We ran r2SCAN+rVV10//rev-vdW-DF2 on the reaction SiHI3* → SiI3* + H* on Si-terminated ZrSi2(021) (axes c < a < b) (remark: the same calculation in rev-vdW-DF2 missed its lab check; the path may rise further; only an estimate, as no saddle converged) and found that its activation energy from the adsorbed reactant is 0.10 eV and its transition-state level on the energy profile, with the gas-phase reactant as zero is -0.61 eV.

We ran PBE0-D3(BJ) on r2SCAN+rVV10 geometries on one H2 molecule in silicon-rich hydrogenated amorphous silicon nitride (SiN:H) with 13% H (modelled as Si52N56H16) (at one cell's bottleneck, in a ring of 7 Si and 5 N atoms, centred 1.3 Å from the nearest atom of the undisturbed glass, closest contact H to H 1.54 Å) (remark: not checked against measurements; the glass is a bond-switching model) and found that its E$_a$ for permeation (highest transition state on the easiest route through the glass vs. the free gas) is 2.40 eV and its migration barrier from the lowest-energy site to the highest saddle point on the most favorable path through the glass is 2.59 eV.

We ran LDA on r2SCAN+rVV10 geometries on a shorted capacitor of tetragonal (P4mm) BaTiO3 (001) between Pt(001) electrodes (17 cation planes thick, ending in TiO2, fcc Pt strained to fit the film, abrupt single-domain model, with Sn in place of all the outermost cations at its top interface, polarized toward the top interface) (remark: the same calculation in HSE06 missed its lab check) and found that its electron SBH at the interface on the tail side of the polarization vector is 0.33 eV, its n-type Schottky barrier with polarisation pointing towards the interface is 1.30 eV, its φ$_{Bp}$ at the interface where P points from the electrode into the film is 1.46 eV and its hole barrier Φ$_h$ at the interface with positive bound polarization charge is 0.50 eV.

We ran TASK on C on Si's site near the interface of nitrided SiO2 on the polar faces of 4H-SiC (3.9 Å into the 4H-SiC from interface 2, the C face, (000-1), of 4H-SiC against nitrided SiO2, at a site bonded to 4 C) (remark: one site in one model; shallow levels aren't counted) and found that its lowest-formation-energy charge state with the Fermi level at the valence band edge of 4H-SiC is 0.00 e and its stable charge state at the CBM of 4H-SiC is -2 e.

We ran HSE06 on La on Hf's site next to N on O's site in HfSiO4 (space group I41/amd) (in its lowest form at each charge) (remark: the pair may not be bound; not checked against measurements) and found that its (-/2-) defect level above the top of the valence band is 3.07 eV, its linear pressure coefficient of ε(-1/-2) − E$_{VBM}$ is 10 meV/GPa and its pressure dependence of the (-1/-2) level depth below E$_C$, d(E$_C$ − E$_T$)/dP is 14 meV/GPa.

We ran optB86b-vdW on r2SCAN geometries on Be diffusion by exchange with a vacancy in OsAl (space group Pm$\bar{3}$m) (Os-substitutional, in a pair with V_Os, rich limits at Δμ$_i$ = 0 or zero vacancy formation energy, whichever is reached first, without other compounds) (remark: the same calculation in r2SCAN missed its lab check; an upper bound; diffusion in real samples may be far faster) and found that its Os-rich activation energy for diffusion via equilibrium vacancies is 3.83 eV and its Al-rich activation energy for diffusion via equilibrium vacancies is 3.09 eV.

When wurtzite GaN with Mg on 8.33% of the cation sites and Zr on 8.33% of the cation sites ((0001) film at -2% biaxial strain, one quasi-random Ga40Mg4Zr4N48 cell, uniform polarization reversal through the layered hexagonal structure) is calculated with r2SCAN+rVV10, the anion switching displacement relative to the cations (mean) is 1.322 Å and the effective charge of an anion over its travel is -2.92 e.

We ran CCSD(T)//ωB97X-D3(BJ) on the gas-phase dissociative ionization e⁻ + SnCl2(OEt) → SnCl2⁺ + OEt + 2 e⁻ (remark: not checked against measurements; a structure keeps a stray imaginary mode) and found that its thermodynamic energy threshold E$_{thr}$ at 0 K is 11.38 eV.

When tetragonal P42/nmc HfO$_2$ with Ti substituting 6.25% of the cations (on a (111) polar-phase template at -2% epitaxial strain, in its own energetically favored orientation, one Hf$_{30}$Ti$_2$O$_{64}$ quasirandom configuration) is calculated with PBEsol (remark: the same calculation in r2SCAN+rVV10 missed its lab check; the tetragonal cell is distorted, and is tetragonal only on average), the energy difference from the polar Pca2_1 film, E − E$_{film}$(Pca2_1) is 14.0 meV per formula unit.

We ran PBEsol on HSE06 geometries on La$_{Zr}$–Ta$_{Zr}$ in baddeleyite (ZrO$_2$) (charge +1, spin 1/2, about C1 symmetry, nucleus: Zr with 7 O at 2.01 to 2.38 Å, 2.22 Å from the atom with the most spin) (remark: hardly checked against measurements for such a metal; a lower, rearranged state exists; the isotropic part lacks core polarization) and found that its anisotropic component (A∥ − A$_{iso}$)/2 of the ⁹¹Zr hyperfine tensor is -2.31 MHz.

When Pd$_{Ba}$ in tetragonal BaTiO$_3$ (space group P4mm) is calculated with DD-RSH-CAM (remark: the perfect host is probably unstable at 0 K), the zero-phonon line energy E$_{ZPL}$ for capture of an electron by the defect with charge +1 is 2.96 eV, the structural relaxation energy after a defect of charge +1 captures an electron is 1.13 eV, the avg. phonon energy (e⁻ capture at q = +1) is 70 meV, the lower-bound Huang-Rhys factor for capture of an electron by the defect with charge +1 is 16.1, the classical barrier height E$_b$ for radiationless electron capture at defect charge +1 is 0.74 eV and the PL peak position for radiative electron capture by the +1 charge state is 1.83 eV.

When a bilayer of GaSe-type Ga2SSe (S-Ga-Ga-Se from the bottom) in AbbA CbbC stacking (sites labeled bottom to top, uppercase for anions and lowercase for cations) is calculated with rev-vdW-DF2 (remark: not checked against measurements), the electrostatic potential step Δφ across the slab (vacuum above minus below) is 491.6 mV, the interlayer shear frequency ω$_S$ in the rigid-layer model is 14.9 cm-1 and the rigid-layer breathing mode frequency is 26.1 cm-1.

When an O atom (bonded to 3 Ga; 3.29 Å from the defect) at an O vacancy (charge +2; the missing O was bonded to 3 Ga; nearest metals Ga at 1.9 Å, Ga at 2.2 Å, Ga at 2.8 Å, Ga at 3.0 Å and Ga at 3.3 Å) in amorphous In-Ga oxide (In:Ga = 1:5) is calculated with LAK on r2SCAN geometries (remark: such values missed their lab check; a learned potential made the glass; includes a lasting rearrangement of the glass), the electric quadrupole coupling constant C_Q of the O-17 nucleus is 5.43 MHz.

We ran r2SCAN on Re$_{In}$ in cubic In$_2$O$_3$ (indium site having 6 oxygen neighbours, mean distance 2.19 Å, excess of spin-up over spin-down worth 1 μB at charge +3 and 2 μB at charge +2) (remark: such values missed their lab check) and found that its Franck–Condon relaxation energy in charge state +3 after a vertical transition from charge state +2 is 0.85 eV, its mean number of phonons emitted (Huang–Rhys factor) on relaxing in charge state +3 from the charge +2 geometry is 20, its effective mode energy in charge state +3, one-dimensional +3/+2 configuration coordinate is 38 meV and its effective mode energy in charge state +2, one-dimensional +3/+2 configuration coordinate is 37 meV.

When Ir$_{Ni}$ in Ni$_3$Si (space group Pm$\bar{3}$m) is calculated with r2SCAN (remark: not checked against measurements), the dissolution energy of Ir with elemental bulk Ir and Ni as reference states is 0.36 eV.

When the reaction RhCp(CO)2* + O* → RhCp(CO)* + CO2* on Rh(100) is calculated with harmonic transition-state theory on RPBE//rev-vdW-DF2 (remark: a ligand is bound by another atom than usual; an adsorbate's ring lies on the surface, and has nearly left its metal; only an estimate, as no saddle converged), the log10 of the site-normalized backward rate constant in s⁻¹ at unit coverages, 300 °C is 8.1.